Simulation summary

Within r2SCAN, the Ca4YSe5(001) surface (space group I4/mmm) (14.6 Å slab) is found to have a mean distance to the nearest neighbour of 2.920 Å, a distance between the film's outermost nuclei of 11.89 Å and a shortest distance between two atoms of 2.892 Å.
The (100) surface of SrMnNiGe2 (space group I-4m2) (8.3 Å film) was studied in PBEsol, where its calculated band gap equals 0.0 eV.
P substituting for Se (site 1 of 7) in W3ReSe7Te (space group Pm) (7.14% P) was studied in r2SCAN+D3(BJ), where its density of states within about 0.4 eV of the Fermi level equals 0.185 states/eV per atom.
Ge substituting for Si (site 3 of 3) in La2MnIr3Si4 (space group C222) (1 in 12) was studied in PBEsol, where its substitution energy equals 0.4 eV.